tetragonal CdP$_{2}$ by PBE (remark: doubtful: it includes the strain energy of another functional's geometry) => enthalpy of formation -0.2 eV atom⁻¹
orthorhombic Rb$_{4}$CoVO$_{6}$ [Amm2] by PBE+U => enthalpy of formation -1.9 eV atom⁻¹
orthorhombic LaAu [Cmcm] by r2SCAN (remark: doubtful: it includes the strain energy of another functional's geometry) => enthalpy of formation -0.9 eV atom⁻¹
orthorhombic Ca$_{2}$Mg$_{2}$OF$_{6}$ [Pmmn] by r2SCAN (remark: doubtful: it includes the strain energy of another functional's geometry) => enthalpy of formation -3.8 eV atom⁻¹